Computed values

rhombohedral ordered In₁.₅Al₀.₅O₃ (R-3, #148), point defect Sn(In); r2SCAN with HSE06 band edges (remark: further charges may be stable); transition level above valence band (+1/0) 3.31 eV; transition level below conduction band (+1/0) 0.03 eV
monoclinic ordered ZnSnAs₁.₅P₀.₅ (C2, #5), point defect O(As), site 4c at 0.25 0.74 0.78; DFT-HSE06 (remark: further charges may be stable); transition level above valence band (+1/-1) 0.55 eV; transition level below conduction band (+1/-1) 0.42 eV
Ba2LaTaO6 (C2/m), Ti on Ta's site; r2SCAN with HSE06 band edges; transition level above valence band (-1/-2) 5.00 eV; transition level below conduction band (-1/-2) 0.10 eV
sarabauite (CaSb₁₀O₁₀S₆), point defect O(S), site 8f at 0.17 0.07 0.31; DFT-HSE06 (remark: The perfect crystal gains by a distortion that a defect or a carrier set off in another calculation, so it is probably unstable at 0 K, and these numbers are for the undistorted form); transition level above valence band (+1/0) 0.24 eV; transition level below conduction band (+1/0) 2.27 eV
monoclinic hafnium oxide, Cuᵢ-S(O) associate; DFT-HSE06 (remark: the host may rearrange around S_O–Cu_i(+8); S_O–Cu_i(+8) may not be converged; S_O–Cu_i(+7) may not be converged; the host may rearrange around S_O–Cu_i(+7); a level of S_O–Cu_i may be missing); transition level above valence band (+8/+7) 0.53 eV; transition level below conduction band (+8/+7) 5.16 eV
tetragonal ordered ZnGe₀.₅Si₀.₅N₂ (I-4, #82), point defect Hᵢ; DFT-HSE06; transition level above valence band (+1/-1) 3.32 eV; transition level below conduction band (+1/-1) 0.68 eV
tetragonal ordered SrSe₀.₇₅S₀.₂₅ (P4/mmm, #123), point defect Br(Se), site 1c at 0.5 0.5 0; DFT-HSE06; transition level above valence band (+1/0) 3.05 eV; transition level below conduction band (+1/0) 0.05 eV
tetragonal ordered Zr₀.₇₅Ti₀.₂₅O₂ (I-42m, #121), point defect Eu(Zr), site 2a at 0 0 0; DFT-HSE06 (remark: further charges may be stable); transition level above valence band (-1/-2) 4.43 eV; transition level below conduction band (-1/-2) 0.70 eV
orthorhombic Ca₃AlP₃ (Pnma, #62), point defect O(P), site 4c at 0.1 0.25 0.88; r2SCAN with HSE06 band edges; transition level above valence band (+1/0) 1.54 eV; transition level below conduction band (+1/0) 0.02 eV
Zn2VN3 (Cmc21), interstitial N; DFT-HSE06; transition level above valence band (+2/+1) 0.38 eV; transition level below conduction band (+2/+1) 1.97 eV; transition level above valence band (+1/0) 1.54 eV; transition level below conduction band (+1/0) 0.81 eV; transition level above valence band (0/-1) 1.86 eV; transition level below conduction band (0/-1) 0.49 eV
rutile SnO2 (P42/mnm), In on Sn's site next to N on O's site; PBE0; transition level above valence band (+3/-1) 1.85 eV
MgCN2 (P63/mmc), Cu on Mg's site; r2SCAN with HSE06 band edges; transition level above valence band (+1/0) 0.76 eV; transition level below conduction band (+1/0) 4.21 eV; transition level above valence band (0/-1) 2.26 eV; transition level below conduction band (0/-1) 2.71 eV
α-quartz silica (P3₂21, #154), Sn(Si)-Mg(Si) associate; PBE0 (remark: the host may rearrange around Mg_Si–Sn_Si(+2); the host may rearrange around Mg_Si–Sn_Si(0)); transition level above valence band (+2/0) 0.62 eV
monoclinic ordered AgAlSe₀.₅S₁.₅ (C2, #5), point defect Hᵢ; r2SCAN with HSE06 band edges; transition level above valence band (+1/-1) 1.81 eV; transition level below conduction band (+1/-1) 1.11 eV
monoclinic ordered SiSe₁.₅S₀.₅ (Cm, #8), point defect Vac(Se), site 2a at 0.12 0 0.35; DD-RSH-CAM; transition level above valence band (0/-1) 3.41 eV; transition level below conduction band (0/-1) 0.26 eV
monoclinic SrB₂S₄ (P2₁/c, #14), point defect F(S), site 4e at 0.27 0.01 0.86; r2SCAN with HSE06 band edges; transition level above valence band (+1/-1) 2.02 eV; transition level below conduction band (+1/-1) 1.80 eV
silicon, Siᵢ-P(Si) associate; DFT-HSE06 (remark: P_Si–Si_i(+1) has rearranged away from the named sites; P_Si–Si_i(0) has rearranged away from the named sites); transition level above valence band (+1/0) 0.50 eV; transition level below conduction band (+1/0) 0.65 eV
monoclinic holmium tantalate (C2/c, #15), point defect N(O), site 8f at 0.24 0.47 0.21; DFT-HSE06 (remark: 4f levels left out); transition level above valence band (+3/+2) 1.17 eV; transition level below conduction band (+3/+2) 4.54 eV
triclinic Tl₂GeSe₃ (P-1, #2), point defect Vac(Ge); DFT-HSE06 (remark: further charges may be stable); transition level above valence band (+2/0) 0.20 eV; transition level below conduction band (+2/0) 1.39 eV; transition level above valence band (0/-2) 1.01 eV; transition level below conduction band (0/-2) 0.59 eV; transition level above valence band (-2/-4) 1.30 eV; transition level below conduction band (-2/-4) 0.29 eV
rhombohedral ordered GeTe₀.₂₅Se₀.₇₅ (R3m, #160), point defect Vac(Ge), site 9b at 0.16 0.84 0.33; r2SCAN+rVV10 with HSE06 band edges (remark: Its formation energy is below zero at every Fermi level, so either the crystal takes up this defect in bulk, or a competing phase that would limit it isn't listed); transition level above valence band (0/-1) 0.00 eV; transition level below conduction band (0/-1) 0.36 eV; transition level above valence band (-1/-2) 0.01 eV; transition level below conduction band (-1/-2) 0.35 eV
chalcopyrite copper aluminum disulfide, point defect N(S); DFT-HSE06; transition level above valence band (0/-1) 0.65 eV; transition level below conduction band (0/-1) 2.51 eV
BaYCuSe3 (Cmcm), Y on Cu's site; r2SCAN+rVV10 with HSE06 band edges (remark: further charges may be stable); transition level above valence band (+2/+1) 1.63 eV; transition level below conduction band (+2/+1) 0.15 eV; transition level above valence band (+1/0) 1.74 eV; transition level below conduction band (+1/0) 0.04 eV
tetragonal CsBa₂Ta₃O₁₀ (P4/mmm, #123), point defect Vac(Ta); DFT-HSE06; transition level above valence band (-1/-2) 1.46 eV; transition level below conduction band (-1/-2) 1.92 eV; transition level above valence band (-2/-5) 1.47 eV; transition level below conduction band (-2/-5) 1.91 eV
orthorhombic Ba₂MgBiSb (Cmc2₁, #36), point defect Vac(Ba), site 4a at 0 0.03 0; r2SCAN+rVV10 with HSE06 band edges; transition level above valence band (-1/-2) 0.27 eV; transition level below conduction band (-1/-2) 0.92 eV